Q: What does r2SCAN meta-GGA give for SrHgF$_{6}$ [R-3m]?
A: The conduction-band density-of-states effective mass is 14 m₀, the effective conduction band density of states (300 K) is 1.3e+21 cm⁻³, the splitting between the lowest CB and the next like-spin CB is 0.00 eV, the effective hole mass is 1.7 m₀, the m$_{h}$* (DOS) is 11 m₀ and the valence band effective density of states N$_{v}$ at 300 K is 9.5e+20 cm⁻³.

Q: What does r2SCAN meta-GGA give for LiGaF$_{4}$ [Cmmm]?
A: The conduction-band density-of-states effective mass is 0.64 m₀, the effective conduction band density of states (300 K) is 1.3e+19 cm⁻³, the energy of the next conduction band above the lowest one is 4.38 eV, the effective hole mass is 4.0 m₀, the m$_{h}$* (DOS) is 3.7 m₀ and the valence band effective density of states N$_{v}$ at 300 K is 1.8e+20 cm⁻³.